| Formula | Space group | Case | Theory | Result | measured |
|---|---|---|---|---|---|
| OSb3Se3 | P63/m, no. 176 | - | SevenNet-0 (machine-learned potential) | atomic volume 26.6 A^3/atom | - |
| wurtzite MgO | - | - | HSE06 | calculated direct band gap 4.997 eV | MgO (rock-salt, Fm-3m): band gap 7.8 eV (approximate) |
| Pd5Pt | P-62m, no. 189 | - | MACE-MPA-0 (machine-learned potential) | bulk elastic modulus 158 GPa | - |
| Al3Mn | P42/mnm, no. 136 | +0.8% biaxial strain in the (001) plane | MN15-L | mean density of states in a window of roughly ±0.4 eV centred on E_F 0.491 states/eV per atom; spin polarization near E_F -44.30 %; highest spin moment of any atom 2.449 μ_B | - |